{"formula": "monoclinic ZrO2", "sg": "P21/c", "case": "F on O's site next to Ti on Zr's site, charge 0, spin 1/2, on the O site with 3 Zr at a mean 2.09 Å, about C1 symmetry, nucleus: Zr with 7 O at 2.06 to 2.29 Å, 3.38 Å from the atom with the most spin", "xc": "r2SCAN on HSE06 geometries", "remark": "hardly checked against measurements for such a metal; the isotropic part lacks core polarization; in a test radical the isotropic part was over 25% off the all-electron value", "Zr-91 spin-dipolar hyperfine constant A_dip (A∥ = A_iso + 2A_dip) [MHz]": -0.27}